Computed values

| Crystal | Symmetry | Case | Theory | Result | observed |
|---|---|---|---|---|---|
| TiTa3O8 | I-42m | - | DFT (r2SCAN) | unit cell dimension a 4.975 Å; lattice parameter c 10.28 Å; density 9.383 g/cc; mean nearest-neighbour distance 1.978 Å | - |
| CS14 | R-3m | external pressure of 3 GPa | r2SCAN+D3(BJ) | unit cell dimension a 10.17 Å; lattice parameter c 10.97 Å; density 2.339 g/cc; mean nearest-neighbour distance 1.949 Å; min. C–1NN distance 1.550 Å; longest C–neighbour distance in the first coordination sphere 1.550 Å | CS14 (rhombohedral, R-3m) at ambient pressure: a = 10.668, c = 11.551 Å (single crystal, X-ray diffraction) |
| AlIn5P2As4 | P4mm | [110] axis strained uniaxially by -2% | DFT-PBEsol | unit cell dimension a 3.882 Å; lattice parameter c 16.73 Å; density 6.342 g/cc; mean nearest-neighbour distance 2.670 Å; min. Al–1NN distance 2.546 Å; longest Al–neighbour distance in the first coordination sphere 2.778 Å | - |
| Ir2ZrSiGe | I4mm | [001] axis strained uniaxially by -3% | DFT (r2SCAN) | unit cell dimension a 4.041 Å; lattice parameter c 29.17 Å; density 12.06 g/cc; mean nearest-neighbour distance 2.475 Å; min. Ir–1NN distance 2.359 Å; longest Ir–neighbour distance in the first coordination sphere 2.438 Å | - |